Simulation summary

orthorhombic Y5PdIn2 intermetallic in Pbam
functional: r2SCAN meta-GGA
ω_p: 1.84 eV
square root of the mean-square Fermi velocity: 2.26 ×10⁵ m/s
product of electrical resistivity ρ and carrier mean free path λ: 35.1 ×10⁻¹⁶ Ω m²
lowest plasma frequency ω_p: 1.48 eV
maximum plasma frequency: 2.03 eV
figure of merit ρλ along the optimal transport axis: 30.2 ×10⁻¹⁶ Ω m²

orthorhombic calcium iridium boride (CaIrB) in Cmce
functional: r2SCAN meta-GGA
ω_p: 2.93 eV
square root of the mean-square Fermi velocity: 4.42 ×10⁵ m/s
product of electrical resistivity ρ and carrier mean free path λ: 29.4 ×10⁻¹⁶ Ω m²
lowest plasma frequency ω_p: 1.33 eV
maximum plasma frequency: 3.64 eV
figure of merit ρλ along the optimal transport axis: 19.7 ×10⁻¹⁶ Ω m²

orthorhombic NbV2Mo intermetallic in Pmma
functional: r2SCAN meta-GGA
ω_p: 5.70 eV
square root of the mean-square Fermi velocity: 4.27 ×10⁵ m/s
product of electrical resistivity ρ and carrier mean free path λ: 7.05 ×10⁻¹⁶ Ω m²
lowest plasma frequency ω_p: 3.96 eV
maximum plasma frequency: 7.17 eV
figure of merit ρλ along the optimal transport axis: 4.65 ×10⁻¹⁶ Ω m²

triclinic Ge11Si18As3 in P1
functional: r2SCAN meta-GGA
ω_p: 1.59 eV
square root of the mean-square Fermi velocity: 3.02 ×10⁵ m/s
product of electrical resistivity ρ and carrier mean free path λ: 65.5 ×10⁻¹⁶ Ω m²
lowest plasma frequency ω_p: 1.30 eV
maximum plasma frequency: 1.91 eV
figure of merit ρλ along the optimal transport axis: 51.7 ×10⁻¹⁶ Ω m²

monoclinic vanadium telluride (V2Te3) in P2_1/m
functional: r2SCAN meta-GGA
ω_p: 0.74 eV
square root of the mean-square Fermi velocity: 1.81 ×10⁵ m/s
product of electrical resistivity ρ and carrier mean free path λ: 251 ×10⁻¹⁶ Ω m²
lowest plasma frequency ω_p: 0.66 eV
maximum plasma frequency: 0.86 eV
figure of merit ρλ along the optimal transport axis: 219 ×10⁻¹⁶ Ω m²

Zr2Rh5In in Pbam
functional: r2SCAN meta-GGA
ω_p: 3.18 eV
square root of the mean-square Fermi velocity: 3.30 ×10⁵ m/s
product of electrical resistivity ρ and carrier mean free path λ: 17.8 ×10⁻¹⁶ Ω m²
lowest plasma frequency ω_p: 2.80 eV
maximum plasma frequency: 3.60 eV
figure of merit ρλ along the optimal transport axis: 14.1 ×10⁻¹⁶ Ω m²

orthorhombic palladium gallium germanide (Pd5Ga2Ge) in Pbam
functional: r2SCAN meta-GGA
ω_p: 4.29 eV
square root of the mean-square Fermi velocity: 5.27 ×10⁵ m/s
product of electrical resistivity ρ and carrier mean free path λ: 15.0 ×10⁻¹⁶ Ω m²
lowest plasma frequency ω_p: 3.69 eV
maximum plasma frequency: 4.85 eV
figure of merit ρλ along the optimal transport axis: 12.0 ×10⁻¹⁶ Ω m²

orthorhombic Rh3SbTe in Pmc2_1
functional: r2SCAN meta-GGA
ω_p: 2.82 eV
square root of the mean-square Fermi velocity: 3.45 ×10⁵ m/s
product of electrical resistivity ρ and carrier mean free path λ: 22.7 ×10⁻¹⁶ Ω m²
lowest plasma frequency ω_p: 1.87 eV
maximum plasma frequency: 3.25 eV
figure of merit ρλ along the optimal transport axis: 17.3 ×10⁻¹⁶ Ω m²

tetragonal MgZrRuRh intermetallic in P4mm
functional: r2SCAN meta-GGA
ω_p: 4.97 eV
square root of the mean-square Fermi velocity: 5.95 ×10⁵ m/s
product of electrical resistivity ρ and carrier mean free path λ: 12.6 ×10⁻¹⁶ Ω m²
lowest plasma frequency ω_p: 4.84 eV
maximum plasma frequency: 5.23 eV
figure of merit ρλ along the optimal transport axis: 10.7 ×10⁻¹⁶ Ω m²

monoclinic LaCH in C2/m
functional: r2SCAN meta-GGA
ω_p: 3.02 eV
square root of the mean-square Fermi velocity: 4.42 ×10⁵ m/s
product of electrical resistivity ρ and carrier mean free path λ: 25.9 ×10⁻¹⁶ Ω m²
lowest plasma frequency ω_p: 2.01 eV
maximum plasma frequency: 3.98 eV
figure of merit ρλ along the optimal transport axis: 16.7 ×10⁻¹⁶ Ω m²

tetragonal BaMg2Al2 intermetallic in I4/mmm
functional: r2SCAN meta-GGA
ω_p: 4.54 eV
square root of the mean-square Fermi velocity: 6.88 ×10⁵ m/s
product of electrical resistivity ρ and carrier mean free path λ: 16.9 ×10⁻¹⁶ Ω m²
lowest plasma frequency ω_p: 4.09 eV
maximum plasma frequency: 5.33 eV
figure of merit ρλ along the optimal transport axis: 13.3 ×10⁻¹⁶ Ω m²

monoclinic nickel tin telluride (NiSnTe4) in P2/m
functional: r2SCAN+rVV10
ω_p: 3.47 eV
square root of the mean-square Fermi velocity: 5.77 ×10⁵ m/s
product of electrical resistivity ρ and carrier mean free path λ: 25.4 ×10⁻¹⁶ Ω m²
lowest plasma frequency ω_p: 2.67 eV
maximum plasma frequency: 4.35 eV
figure of merit ρλ along the optimal transport axis: 17.9 ×10⁻¹⁶ Ω m²